crystal, space group, functional, formation energy [eV per atom]
CsAuHg, "P2₁/c, no. 14", DFT (r2SCAN), -0.3